According to r2SCAN meta-GGA, tetragonal CsCuO [I4/mmm, tetragonal] has an energy of formation of -1.07 eV/atom. According to DFT (PBEsol), hexagonal Ti$_{3}$Nb$_{3}$GeSi$_{2}$ [P$\bar{6}$2m, hexagonal] has a theoretical band gap of 0.00 eV. At the HSE06 hybrid DFT level, tetragonal MgGa$_{2}$GeN$_{4}$(100) [I$\bar{4}$2m, tetragonal] (6.9-Å-thick slab) shows an electron affinity of 5.77 eV. According to HSE06 hybrid DFT, a phosphorus atom occupying a selenium lattice site (site 2 of 2) in tetragonal ordered ZnS$_{0.25}$Se$_{0.75}$ [I$\bar{4}$2m, tetragonal] (1 out of 12) has a theoretical widest gap near the Fermi level of 2.521 eV and a theoretical gap between filled and empty levels of 0.000 eV. According to r2SCAN meta-GGA, tetragonal Y$_{4}$ScCu$_{5}$(110) [P4/mmm, tetragonal] (7.2-Å-thick slab) has a work function of 3.25 eV. According to DFT (PBEsol), monoclinic WTaMoRu$_{5}$ [Cm, monoclinic] has a mean distance from Mo to its 12 nearest neighbours of 2.732 Å and a mean distance from Ta to its 12 nearest neighbours of 2.746 Å. At the r2SCAN meta-GGA level, monoclinic Y$_{2}$AlCoIr$_{2}$ [C2/m, monoclinic] shows a reflectance at 589 nm of 57.90 %, a refractive index at 589 nm of 3.036, an extinction coefficient at 589 nm of 3.543, a refractive index at 193 nm of 1.388 and an extinction coefficient at 193 nm of 1.875. At the r2SCAN meta-GGA level, Cu substituting for Rh in RhInBi [F-43m] (1 in 8) shows a lattice constant a of 6.498 Å, a mean distance from the doped site to its 8 nearest neighbours of 2.847 Å and a change in volume per atom of 0.322 %. At the r2SCAN meta-GGA level, a neutral gold vacancy defect (8-fold site) in tetragonal Au$_{6}$Cu [P4/mmm, tetragonal] (28-atom host supercell) shows a mean outward shift of the defect site's first shell of neighbours of -0.054 Å and a largest shift of a host atom of 0.054 Å. According to HISS, orthorhombic HfTi$_{2}$Se(110) [Cmcm, orthorhombic] (9.9-Å-thick slab) has a density of states within about 0.2 eV of the Fermi level of 0.345 states/eV per atom. According to r²SCAN+rVV10, cubic Li$_{3}$MnPt$_{4}$Sn$_{4}$ [P$\bar{4}$3m, cubic] (remark: not the ground state) has a theoretical band gap of 0.00 eV. According to DFT (PBEsol), Ba4SnSi2Ge9 [Cm] has a density of 6.031 g/cm³, a mean distance to the nearest neighbour of 2.745 Å, a lattice constant a of 10.84 Å, a lattice constant b of 10.95 Å, a lattice constant c of 8.367 Å and a β of the conventional cell of 130.2 °.